formula; symmetry; case; theory; remark; result
Sr-Mg-Ag compound SrMgAg; -; (100) thin film, around 8 Å in thickness, indices relative to the ordered structure's axes, outermost Ag exchanged for Pt; MGGAC; doubtful; mean density of states in a window of roughly ±0.2 eV centred on EF 0.621 states/eV per atom
Ti2Nb2CN3; P4/mmm; neutral N-on-C antisite, 32-atom cell, from the pure elements; hybrid DFT (HSE06); doubtful: it includes the strain energy of another functional's geometry; formation energy E_f -1.09 eV
rhombohedral Sc-Rh-Cu-Ga compound Sc₄RhCu₂Ga; R-3m, #166; (10-10) surface, 4.0 Å thick; BLYP; doubtful: it includes the strain energy of another functional's geometry; γ_surf 1.24 J/m^2
orthorhombic Fe-Co-Ni compound Fe₂CoNi₃; Cmmm, #65; (100) surface, 6.9 Å thick; PBEsol+DMFT; -; "largest lasting magnetic moment of any d shell in the paramagnetic regime 2.765 Bohr magnetons; highest instantaneous on-site magnetic moment of the d electrons 2.899 Bohr magnetons"
orthorhombic NbWMo₂Se₈ (niobium tungsten molybdenum selenide); Imm2, #44; neutral Vac_{Se} defect (site 1 of 4), 24-atom cell, chemical potentials of the pure elements; DFT (r2SCAN); doubtful: it includes the strain energy of another functional's geometry; formation energy E_f 2.46 eV
Cu₂SnBr₆ (copper tin bromide); -; neutral Vac_{Br} defect in a sheet, supercell size: 36 atoms; HISS; -; "theoretical largest energy gap near the Fermi level 2.416 eV; theoretical energy of the lowest unoccupied state relative to the highest occupied state 1.072 eV; total spin moment per cell 1 Bohr magnetons; largest local spin magnetic moment μ_spin 0.216 Bohr magnetons"
ScGe2; Cmcm; (001) surface, 5.7 Å film; BEEF-vdW; -; mean density of states in a window of roughly ±0.2 eV centred on EF 0.604 states/eV per atom
orthorhombic Co-Pt-Ni compound Co₂PtNi₄; Imm2, #44; -; DFT (r2SCAN); -; bulk modulus K 220 GPa